{"formula": "Ir(111), with a quarter layer of O in fcc hollows (2×2)", "case": "surface Ir atom (bonded to 9 Ir, and to Ta of the adsorbate; 1.2 Å below the adsorbate-free surface's top heavy atom) beside reacted TaCl5 (split into Cl4Ta (on Ir and O) and Cl (on Ir)), coverage 0.98 per nm²", "xc": "r2SCAN+rVV10", "remark": "other products may be lower", "lower end of the Ir–Ir bond-length range [angstrom]": 2.64, "maximum Ir–Ir bond length [angstrom]": 2.80, "surface–adsorbate Ir–Ta bond length [angstrom]": 2.61}